Simulation summary

Formula	Symmetry	Theory	vt (polycrystal) [km s⁻¹]	Elastic Debye temperature θD [K]
triclinic RbCdInI5Br	P1, No. 1	GGA-PBEsol	0.961	91.78
orthorhombic Rh12Ti3Al	Fmm2, No. 42	PET-MAD-S 1.6 (machine-learned potential)	2.995	413.9